Calculated properties

GaAsO3 (P-1) was studied in r²SCAN+rVV10, where its net spin moment equals 0.0 μB/atom.
Mo2Ta3Si2N8 (#194) was studied in DFT (r2SCAN), where its net spin moment equals 0.0 μB/atom.
Within r²SCAN+rVV10, RbYS2 (R-3m) is found to have a net spin moment of 0.0 μB/atom.
IrAsSe (Pca21) was studied in r²SCAN+rVV10, where its net spin moment equals 0.0 μB/atom.
Within r²SCAN+U, CuScTiO4 (C2/m) is found to have a net spin moment of 0.0 μB/atom.
Ni5InBi2 (I4/mmm) was studied in DFT (r2SCAN), where its net spin moment equals 0.0 μB/atom.
Ir13Co5Mn2 (#8) was studied in DFT (r2SCAN) (remark: the magnetic order is undecided), where its net spin moment equals 0.0 μB/atom.
Pd6La2Ge (#225) was studied in DFT (r2SCAN), where its net spin moment equals 0.0 μB/atom.
CsY10O10 (P4/nmm) was studied in r²SCAN+rVV10, where its net spin moment equals 0.0 μB/atom.
Within r²SCAN+rVV10, indium (#70) is found to have a net spin moment of 0.0 μB/atom.
Within DFT (r2SCAN), K3AgMg4(PO4)4·4H2O (P1) is found to have a net spin moment of 0.0 μB/atom.
Na3ScCl6 (R-3) was studied in r²SCAN+rVV10, where its net spin moment equals 0.0 μB/atom.